Simulation summary

## V in Im-3m, -1.5% uniaxial strain along [111]
DFT (PBEsol) results
remark: doubtful: the average over energy may be far from the value at the Fermi level itself, and can even change the other way
N(E) within ~0.2 eV of EF: 1.727 states/eV per atom

## Fe6SiGe2 in P-62m
DFT (r2SCAN) results
N(E) within ~0.2 eV of EF: 0.349 states/eV per atom
spin polarization P close to the Fermi level: -54.10 %
polycrystalline shear modulus in the Voigt-Reuss-Hill approximation: 66.65 GPa
Young's modulus (Voigt–Reuss–Hill average): 177.4 GPa
elastic stiffness constant C11: 267.6 GPa
elastic stiffness constant C12: 150.1 GPa

## Zr3HfCN2 in Imm2
DFT (PBEsol) results
N(E) within ~0.2 eV of EF: 0.595 states/eV per atom
polycrystalline shear modulus in the Voigt-Reuss-Hill approximation: 109.9 GPa
Young's modulus (Voigt–Reuss–Hill average): 282.0 GPa
νH: 0.283
polycrystalline longitudinal sound velocity: 6.536 km s⁻¹
S-wave velocity of the polycrystalline material: 3.594 km s⁻¹

## ordered Sn0.125Ge0.875 in I-42m
DFT (PBEsol) results
N(E) within ~0.2 eV of EF: 0.033 states/eV per atom

## V4GaSiN2 in P-6m2
MS2 results
N(E) within ~0.2 eV of EF: 0.824 states/eV per atom

## V5Si in R-3m, on the lattice of Ti5Si
hybrid DFT (HSE06) results
remark: doubtful: a control may not isolate what it is meant to, or may not be quite as described
N(E) within ~0.2 eV of EF: 1.019 states/eV per atom

## Al3CuIr4 in P4/mmm
DFT (LDA) results
N(E) within ~0.2 eV of EF: 0.364 states/eV per atom

## NiCu in I41/amd, on the lattice of AuCu
MS1 results
N(E) within ~0.2 eV of EF: 0.739 states/eV per atom
average Fermi velocity: 3.629 10⁵ m/s
spin polarization P close to the Fermi level: -52.12 %
maximum local spin moment: 0.900 Bohr magnetons

## Al7AgCa2 in P-4m2
OFR2 results
N(E) within ~0.2 eV of EF: 0.188 states/eV per atom

## HfPtSe3Te in P3m1, -0.75% biaxial strain in the (0001) plane
LDA (VWN) results
N(E) within ~0.2 eV of EF: 0.161 states/eV per atom

## Ni2B in I4/mcm, at 4.5 GPa
DFT (LDA) results
N(E) within ~0.2 eV of EF: 0.598 states/eV per atom

## ScPdAgZn in F-43m
HSE03+SOC results
N(E) within ~0.2 eV of EF: 0.457 states/eV per atom
average Fermi velocity: 7.276 10⁵ m/s